Calculated properties

a-InGaZnO₄ cooled at a rate of 3 × 10¹² K/s, Zn atom (bonded to 4 O and 1 H; to 4 O without the defect; 2.24 Å from the defect) at interstitial H (charge -1; as H on metal; nearest metals Zn at 1.6 Å, Ga at 2.0 Å, Zn at 2.2 Å, Zn at 2.8 Å and Ga at 2.9 Å) by LAK on r2SCAN geometries (remark: such values missed their lab check; a learned potential made the glass; usually not the lowest form at this charge) => ⁶⁷Zn quadrupole coupling constant (C_Q) 33.3 MHz